Calculated properties

Cs2RbLuF6 (space group Fm-3m) by DFT (r2SCAN) => electron density of states mass 0.47 m_e, effective density of conduction states at 300 K 8.1e+18 per cm³, distance to the next conduction band 1.22 eV, hole mass 27 m_e, distance to the next valence band 0.00 eV
NaAlI₄ (space group No. 62) by r2SCAN+rVV10 => electron density of states mass 2.9 m_e, effective density of conduction states at 300 K 1.3e+20 per cm³, distance to the next conduction band 0.00 eV, hole mass 2.2 m_e, hole density of states mass 2.4 m_e, effective density of valence states at 300 K 9.5e+19 per cm³
C₁₄H₁₈N₁₂O₈Zn (space group No. 2) by r2SCAN+rVV10 => electron density of states mass 7.1 m_e, effective density of conduction states at 300 K 4.7e+20 per cm³, distance to the next conduction band 0.21 eV, hole mass 6.1 m_e, hole density of states mass 8.2 m_e, effective density of valence states at 300 K 5.9e+20 per cm³
half-Heusler TiNiGe (space group No. 216) by DFT (r2SCAN) => electron density of states mass 2.4 m_e, effective density of conduction states at 300 K 9.6e+19 per cm³, distance to the next conduction band 0.72 eV, hole mass 1.2 m_e, hole density of states mass 4.6 m_e, effective density of valence states at 300 K 2.5e+20 per cm³
SrAu₂GeSe₂S₂ (space group No. 5) by r2SCAN+rVV10 => electron density of states mass 0.31 m_e, effective density of conduction states at 300 K 4.4e+18 per cm³, distance to the next conduction band 1.46 eV, hole mass 0.55 m_e, hole density of states mass 0.72 m_e, effective density of valence states at 300 K 1.5e+19 per cm³
Sr3Ga2N4 (space group Pnna) by DFT (r2SCAN) => electron density of states mass 0.28 m_e, effective density of conduction states at 300 K 3.7e+18 per cm³, distance to the next conduction band 1.08 eV, hole mass 4.5 m_e, hole density of states mass 11 m_e, effective density of valence states at 300 K 8.9e+20 per cm³
NaAg₃TiS₄ (space group No. 215) by DFT (r2SCAN) => electron density of states mass 4.9 m_e, effective density of conduction states at 300 K 2.7e+20 per cm³, distance to the next conduction band 0.12 eV, hole mass 0.82 m_e, hole density of states mass 2.0 m_e, effective density of valence states at 300 K 7.3e+19 per cm³
CH8N10 (space group P-1) by r2SCAN+rVV10 => electron density of states mass 7.1 m_e, effective density of conduction states at 300 K 4.7e+20 per cm³, distance to the next conduction band 0.02 eV, hole mass 10 m_e, hole density of states mass 11 m_e, effective density of valence states at 300 K 8.8e+20 per cm³